Computed values

a-Al2O3 (7.2 OH/nm²), AsH3 adsorbed, supercell area of 1.11 nm² by r2SCAN+rVV10 (remark: one patch of a glass that a learned potential made; the slab has a lower form) → adsorption-induced change in cell dipole moment, positive with the positive end outward -0.02 e Å, zero-point vibrational energy correction to E_ads 0.05 eV, harmonic adsorption entropy at 250 °C and 1 bar -130 J/(mol K)
PSG with a cation fraction P/(P + Si) of 1/9 (model Si32P4O74), one NO molecule, at the bottleneck of one cell, ring of 12 Si, 1 P and 13 O atoms, centered 2.22 Å from the nearest atom of the unperturbed glass, shortest contact O–O 2.51 Å by transition-state theory on r2SCAN+rVV10 (remark: not checked against measurements; the glass is a bond-switching model; the search can miss sites where the gas takes an electron or reacts; uncertain by an order of magnitude or more; a real film may be far more permeable) → log10(P in mol/m/s/Pa) for the given cell, dilute-gas regime, 25 °C -25.3, log10(P in mol/m/s/Pa) for the given cell, dilute-gas regime, 200 °C -21.6, log10(P in mol/m/s/Pa) for the given cell, dilute-gas regime, 400 °C -19.7, log10(P in mol/m/s/Pa) for the given cell, dilute-gas regime, 900 °C -17.6
removal of residual Cl from SiO2 via Si–Cl cleavage by OH⁻(aq) in the cluster model Si(OSiH3)3-Cl, 1 M etchant, +3 explicit H2O, direct reaction, no adduct formed by ωB97M-V/SMD//B3LYP-D4 (remark: this method missed its lab check; the change with temperature is unreliable) → overall free-energy barrier ΔG‡ (80 °C, largest climb from the reactants or any earlier minimum) 56.8 kJ/mol, base-10 logarithm of the per-bond Eyring rate in s⁻¹ at 80 °C and an etchant concentration of 1 mol L⁻¹ 4.5
bare W(110), (cyclopentadienyl)tris(dimethylamido)hafnium adsorbed on a full inhibitor layer of bis(dimethylamino)dimethylsilane (bound by SiMe2(NMe2)2 → SiC4H12N* + C2H6N*; 1.3 per nm²), 1.48 nm² cell by transition-state theory on optB88-vdW//r2SCAN+rVV10 (remark: not checked against measurements; with estimated vibrations) → activation energy for molecular desorption from the Arrhenius equation at 250 °C 0.78 eV, common logarithm of k_des in s⁻¹ for the molecularly adsorbed species leaving intact at 150 °C 9.8, common logarithm of k_des in s⁻¹ for the molecularly adsorbed species leaving intact at 250 °C 11.6, common logarithm of k_des in s⁻¹ for the molecularly adsorbed species leaving intact at 350 °C 12.8